When the zinc-zinc pair (Zn_Ga–Zn_Ga) in InGaZnO4 (space group P2/m) (Ga and Zn ordered in rows, charge -1, spin 1/2, about Cs symmetry, nucleus: O with 3 Zn at 2.00 to 2.04 Å, with the most spin) is calculated with HSE, the net p spin on the atom (in its PAW sphere) is 0.662 electrons.
When Zn on Ga's site in wurtzite GaN (space group P63mc) (charge 0, spin 1/2, about Cs symmetry, nucleus: N with 3 Ga at 1.94 to 1.95 Å and 1 Zn at 2.15 Å, with the most spin) is calculated with HSE, the net p spin on the atom (in its PAW sphere) is 0.312 electrons.
When a substitutional silicon impurity at the tin site in rutile SnO2 (space group P4_2/mnm) (charge +1, spin 1/2, about C2v symmetry, nucleus: O with 1 Si at 2.13 Å and 2 Sn at 2.24 Å, with the most spin) is calculated with HSE, the net p spin on the atom (in its PAW sphere) is 0.709 electrons.
We ran HSE on a vacancy on the aluminum sublattice in theta-Al2O3 (space group C2/m) (charge +1, spin 1, on the Al site with 4 O at a mean 1.77 Å, about C1 symmetry, nucleus: O with 1 O at 1.32 Å and 1 Al at 1.90 Å, 5.46 Å from the atom with the most spin) (remark: the state is in doubt) and found that its net p spin on the atom (in its PAW sphere) is 0.289 electrons.